Calculated properties

Compound  System  Functional  Remark  Result
amorphous oxide of In and Zn in the atomic ratio 1:2  Zn atom (neighbours O at 1.91, 1.99 and 2.11 Å; H at 1.63 Å; nearest metal Zn at 2.67 Å; 1.63 Å from the defect) at an O vacancy holding one H (charge +1; as H on metal; the missing O was bonded to 1 In and 3 Zn; nearest metals Zn at 1.9 Å, Zn at 1.9 Å, In at 2.4 Å, Zn at 2.8 Å and In at 3.0 Å)  HSE06 on r2SCAN geometries  such values missed their lab check; a learned potential made the glass; includes a lasting rearrangement of the glass  electric quadrupole interaction constant C_Q(⁶⁷Zn) 22.3 MHz; quadrupole asymmetry parameter η 0.63
amorphous oxide of In and Zn in the atomic ratio 1:5  Zn atom (bonded to 4 O at 1.96 to 2.06 Å), melt-quench model no. 6, without defects  LAK on r2SCAN geometries  such values missed their lab check; a learned potential made the glass  electric quadrupole interaction constant C_Q(⁶⁷Zn) 20.2 MHz
amorphous Ga-Zn oxide (Ga:Zn = 1:5)  Zn atom (bonded to 4 O at 1.97 to 2.09 Å), defect-free, quenched sample 4  r2SCAN with semicore states  such values missed their lab check; a learned potential made the glass; the sign means little, as η is near 1  electric quadrupole interaction constant C_Q(⁶⁷Zn) -18.8 MHz
amorphous oxide of In and Zn in the atomic ratio 1:3  Zn atom (bonded to 4 O; 3.53 Å from the defect) at an O vacancy holding one H (charge +1; as H on metal; the missing O was bonded to 1 In and 3 Zn; nearest metals Zn at 2.0 Å, Zn at 2.1 Å, In at 2.4 Å, Zn at 2.8 Å and Zn at 3.4 Å)  LAK on r2SCAN geometries  such values missed their lab check; a learned potential made the glass  electric quadrupole interaction constant C_Q(⁶⁷Zn) 16.5 MHz
amorphous In-Zn oxide (In:Zn = 2:1)  Zn atom (bonded to 4 O; 2.61 Å from the defect) at interstitial H (charge -1; as a hydroxyl; nearest metals In at 2.4 Å, In at 2.5 Å, In at 2.6 Å, Zn at 2.6 Å and In at 2.9 Å)  LAK on r2SCAN geometries  such values missed their lab check; a learned potential made the glass; the structure isn't a minimum in HSE06; it may ionize in a larger cell; metals trap two of the electrons, and in HSE06 such forms are almost never as stable as charge +1; includes a lasting rearrangement of the glass; the sign means little, as η is near 1  electric quadrupole interaction constant C_Q(⁶⁷Zn) 16.1 MHz
a-InGaZnO (In:Ga:Zn = 2:3:1)  Zn atom (bonded to 4 O; 2.93 Å from the defect) at an O vacancy holding one H (charge -1; as H on metal; the missing O was bonded to 3 In; nearest metals In at 1.8 Å, In at 2.3 Å, In at 2.5 Å, Zn at 2.9 Å and Ga at 3.0 Å)  LAK on r2SCAN geometries  such values missed their lab check; a learned potential made the glass; metals trap two of the electrons, and in HSE06 such forms are almost never as stable as charge +1  electric quadrupole interaction constant C_Q(⁶⁷Zn) 29.6 MHz
amorphous In-Ga-Zn oxide (In:Ga:Zn = 1:4:1)  Zn atom (bonded to 5 O; 3.02 Å from the defect) at an O vacancy holding one H (charge +1; as H on metal; the missing O was bonded to 2 Ga; nearest metals Ga at 1.8 Å, Ga at 2.4 Å, Zn at 2.7 Å, Ga at 2.9 Å and Zn at 3.0 Å)  HSE06 on r2SCAN geometries  such values missed their lab check; a learned potential made the glass; the sign means little, as η is near 1  electric quadrupole interaction constant C_Q(⁶⁷Zn) -12.4 MHz
amorphous InGaZnO4 quenched at 270 K/ps  Zn atom (bonded to 4 O; 2.58 Å from the defect) at interstitial H (charge +1; as a hydroxyl; nearest metals Zn at 2.6 Å, In at 2.6 Å, In at 2.7 Å, Zn at 2.9 Å and Ga at 3.2 Å)  LAK on r2SCAN geometries  such values missed their lab check; a learned potential made the glass; includes a lasting rearrangement of the glass  electric quadrupole interaction constant C_Q(⁶⁷Zn) -13.6 MHz
amorphous In-Ga-Zn oxide (In:Ga:Zn = 1:1:2)  Zn atom (bonded to 5 O; 3.50 Å from the defect) at an O vacancy (charge +2; the missing O was bonded to 2 In and 2 Zn; nearest metals Zn at 1.8 Å, In at 2.3 Å, In at 2.3 Å, Zn at 2.8 Å and Ga at 3.3 Å)  DFT-r2SCAN  such values missed their lab check; a learned potential made the glass  electric quadrupole interaction constant C_Q(⁶⁷Zn) -24.9 MHz; quadrupole asymmetry parameter η 0.83
amorphous In-Ga-Zn oxide (In:Ga:Zn = 2:1:3)  Zn atom (bonded to 4 O at 1.93 to 2.01 Å), defect-free, quenched sample 7  r2SCAN with semicore states  such values missed their lab check; a learned potential made the glass  electric quadrupole interaction constant C_Q(⁶⁷Zn) -17.8 MHz
amorphous oxide of Ga and Zn in the atomic ratio 2:1  Zn atom (bonded to 4 O; 3.57 Å from the defect) at interstitial H (charge +1; as a hydroxyl; nearest metals Ga at 2.4 Å, Zn at 2.4 Å, Ga at 2.6 Å, Ga at 3.1 Å and Ga at 3.3 Å)  DFT-r2SCAN  such values missed their lab check; a learned potential made the glass  electric quadrupole interaction constant C_Q(⁶⁷Zn) -28.1 MHz; quadrupole asymmetry parameter η 0.26
amorphous oxide of Ga and Zn in the atomic ratio 1:1  Zn atom (bonded to 4 O at 1.89 to 1.99 Å), melt-quench model no. 3, without defects  LAK on r2SCAN geometries  such values missed their lab check; a learned potential made the glass  electric quadrupole interaction constant C_Q(⁶⁷Zn) -10.4 MHz
amorphous Ga-Zn oxide (Ga:Zn = 1:2)  Zn atom (bonded to 4 O; 3.76 Å from the defect) at an O vacancy with one H 2.6 Å away (charge -1; as H on metal; the missing O was bonded to 4 Zn; the metals nearest to the vacant site are Zn at 1.5 Å, Zn at 1.6 Å, Zn at 1.8 Å, Zn at 2.1 Å and Zn at 3.5 Å)  DFT-r2SCAN  such values missed their lab check; a learned potential made the glass; metals trap two of the electrons, and in HSE06 such forms are almost never as stable as charge +1  electric quadrupole interaction constant C_Q(⁶⁷Zn) 16.2 MHz; quadrupole asymmetry parameter η 0.58
a-InGaZnO (In:Ga:Zn = 1:3:6)  Zn atom (bonded to 5 O; to 4 O without the defect; 2.51 Å from the defect) at an O vacancy holding two H (charge +2; as one H on metal and a hydroxyl; the missing O was bonded to 2 Ga and 1 Zn; nearest metals Ga at 1.8 Å, Ga at 1.9 Å, Zn at 2.6 Å, Zn at 3.2 Å and Ga at 3.4 Å)  HSE06 on r2SCAN geometries  such values missed their lab check; a learned potential made the glass  electric quadrupole interaction constant C_Q(⁶⁷Zn) 10.3 MHz